DFT results

HSE predicts that Mg2ZnGe2O7 (P-421m) has a theoretical direct band gap of 4.149 eV. GGA-PBEsol predicts that Tm₃PbB (Pm-3m) has a net spin moment of 1.0 μB per atom. GGA-PBEsol predicts that CaLaNi₄Ge₄ (P4/mmm) has a minimum optical phonon frequency ω_min at the Γ point (imaginary modes negative) of 48.62 cm⁻¹. GGA-PBEsol predicts that In2GaN3 (P3m1) (on the lattice of In2AlN3) (remark: doubtful: the gap is so narrow that the bands may be crossed or inverted) has a theoretical band gap of 0.1 eV.